DFT results

According to DFT-r2SCAN, Ba3Sr3Ca (P63/m) (remark: metallic, and in good metals electrons carry most of the heat) has a Pugh's ratio B/G of 1.49, a longitudinal elastic wave velocity (vl) of 2.66 km/s, a transverse sound velocity of 1.58 km/s, a Debye sound velocity vD of 1.75 km/s, a θD of 135 K and a κ_min of 0.22 W/(m K). According to DFT-r2SCAN, Li2ThS3 (C2/m, no. 12) has an electron effective mass along a direction 3° from [101] of 0.59 m₀, a b-axis electron effective mass of 0.75 m₀ and an electron effective mass along [10−1] of 1.4 m₀.